Simulation summary

According to WC, monoclinic MoWP3As (Cm) has a density of states within about 0.2 eV of the Fermi level of 0.181 states/eV per atom. According to GGA-PBE, CoCu (P-6m2) (-0.8% biaxial strain in the (10-10) plane) has a density of states within about 0.2 eV of the Fermi level of 0.991 states/eV per atom, a mean Fermi velocity of 3.232 10⁵ m/s, a spin polarisation near the Fermi level of -66.04 %, a largest spin moment on one atom of 1.596 μB, an energy relative to the unstrained cell of 1.450 meV/atom and a mean in-plane stress, positive in tension of -2.294 GPa. At the r2SCAN+rVV10 level, hexagonal TiN (P63/mmc) shows a density of states within about 0.2 eV of the Fermi level of 0.492 states/eV per atom. According to DFT-LDA, hexagonal NiTe (uniaxial strain ε = -3% along [0001]) has a density of states within about 0.2 eV of the Fermi level of 0.606 states/eV per atom, an energy relative to the unstrained cell of 6.918 meV/atom and a uniaxial stress, positive in tension of -4.107 GPa. According to TPSS, Ti (Fm-3m) has a density of states within about 0.2 eV of the Fermi level of 1.680 states/eV per atom and a mean Fermi velocity of 3.344 10⁵ m/s. At the GGA-PBEsol level, hexagonal BiTi (P63/mmc) shows a density of states within about 0.2 eV of the Fermi level of 0.945 states/eV per atom and a mean Fermi velocity of 2.210 10⁵ m/s. At the DFT-LDA level, HfSi3C2Ge2 (P3m1) shows a density of states within about 0.2 eV of the Fermi level of 0.294 states/eV per atom. According to PBE+D3(BJ), ZrWS4 (P-6m2) (remark: doubtful) has a density of states within about 0.2 eV of the Fermi level of 0.193 states/eV per atom. At the r²SCAN level, LiRuIn2 (Fm-3m) shows a density of states within about 0.2 eV of the Fermi level of 0.471 states/eV per atom and a mean Fermi velocity of 6.776 10⁵ m/s. At the DFT-LDA level, monoclinic Ga3Ge (C2/m) shows a density of states within about 0.2 eV of the Fermi level of 0.399 states/eV per atom. According to SCAN, tetragonal NiPtFe6 (P4/mmm) (uniaxial strain ε = +1.5% along [110]) has a density of states within about 0.2 eV of the Fermi level of 0.591 states/eV per atom, a spin polarisation near the Fermi level of -58.91 % and a largest spin moment on one atom of 2.967 μB. According to GGA-PBEsol, Y2FeCo3B4 (C222) has a density of states within about 0.2 eV of the Fermi level of 0.422 states/eV per atom. According to GGA-PBE, tetragonal AlNdSi (I41md) has a density of states within about 0.2 eV of the Fermi level of 1.343 states/eV per atom, a spin polarisation near the Fermi level of 75.49 % and a largest spin moment on one atom of 3.057 μB. According to r²SCAN, orthorhombic ordered W0.5Mo0.5 (Cmme) has a density of states within about 0.2 eV of the Fermi level of 0.489 states/eV per atom, a mean Fermi velocity of 7.752 10⁵ m/s, a shear modulus (Hill average) of 144.8 GPa, a Young's modulus (Hill average) of 373.6 GPa, a Poisson's ratio (Hill average) of 0.290 and a longitudinal speed of sound in a polycrystal of 5.777 km/s. At the GGA-PBEsol level, Pt2Al3 (P-3m1) (-0.8% biaxial strain in the (0001) plane) shows a density of states within about 0.2 eV of the Fermi level of 0.171 states/eV per atom, an energy relative to the unstrained cell of 2.035 meV/atom and a mean in-plane stress, positive in tension of -2.437 GPa. According to GGA-PBEsol, TaNbC (P2/m) (+0.5% biaxial strain in the (001) plane) has a density of states within about 0.2 eV of the Fermi level of 0.310 states/eV per atom, an energy relative to the unstrained cell of 0.857 meV/atom and a mean in-plane stress, positive in tension of 2.388 GPa. At the DFT-LDA level, cubic BiAgLi2 (F-43m) (+1.5% axial strain along [001] at fixed cross-section) shows a density of states within about 0.2 eV of the Fermi level of 0.077 states/eV per atom. At the GGA-PBEsol level, monoclinic AgW3 (P2/m) (-3% axial strain along [010] at fixed cross-section) shows a density of states within about 0.2 eV of the Fermi level of 0.657 states/eV per atom. At the DFT-LDA level, trigonal Ge2VSbTe5 (P3m1) shows a density of states within about 0.2 eV of the Fermi level of 0.429 states/eV per atom, a spin polarisation near the Fermi level of 90.35 % and a largest spin moment on one atom of 2.563 μB. At the WC level, rhombohedral TaHfC2 (R-3m) shows a density of states within about 0.2 eV of the Fermi level of 0.278 states/eV per atom and a mean Fermi velocity of 7.407 10⁵ m/s. At the GGA-PBEsol level, rhombohedral Nb4W3 (R-3m) shows a density of states within about 0.2 eV of the Fermi level of 0.974 states/eV per atom. At the TPSS level, orthorhombic CoNi5Si2Ge (Amm2) shows a density of states within about 0.2 eV of the Fermi level of 0.492 states/eV per atom. According to rev-vdW-DF2, orthorhombic HgPbS2 (Amm2) has a density of states within about 0.2 eV of the Fermi level of 0.343 states/eV per atom and a mean Fermi velocity of 3.806 10⁵ m/s. At the TPSS level, orthorhombic TiWO4 (Cmmm) (+3% (010) biaxial strain) shows a density of states within about 0.2 eV of the Fermi level of 0.677 states/eV per atom. At the rev-vdW-DF2 level, trigonal ReMoSe3Te (P3m1) (at a pressure of 1.5 GPa) shows a density of states within about 0.2 eV of the Fermi level of 0.586 states/eV per atom, a spin polarisation near the Fermi level of 8.12 % and a largest spin moment on one atom of 0.324 μB. At the GFN1-xTB (tight binding) level, Ge2SiC (P3m1) (+3% biaxial strain in the (0001) plane, other dimensions held) shows a density of states within about 0.2 eV of the Fermi level of 0.132 states/eV per atom, an energy relative to the unstrained cell of 19.10 meV/atom and a mean in-plane stress, positive in tension of 5.108 GPa. According to rSCAN, tetragonal WCsN2F (P4/mmm) has a density of states within about 0.2 eV of the Fermi level of 0.386 states/eV per atom. According to PBE+D3, orthorhombic ordered Cu3Al0.5Ga0.5 (Pmm2) (at a pressure of 5 GPa) has a density of states within about 0.2 eV of the Fermi level of 0.303 states/eV per atom. At the r2SCAN+D3(BJ) level, Pb2CGe (R3m) shows a density of states within about 0.2 eV of the Fermi level of 0.219 states/eV per atom. At the GGA-PBE level, trigonal InCuAg2 (P3m1) ([11-20]–[0001] shear strain: +6.75%) shows a density of states within about 0.2 eV of the Fermi level of 0.282 states/eV per atom and a mean Fermi velocity of 10.07 10⁵ m/s. At the DFT-LDA level, rhombohedral BiGaZn6 (R-3m) shows a density of states within about 0.2 eV of the Fermi level of 0.350 states/eV per atom. At the r2SCAN+D3(BJ) level, cubic PbI4 (P-43m) shows a density of states within about 0.2 eV of the Fermi level of 0.744 states/eV per atom.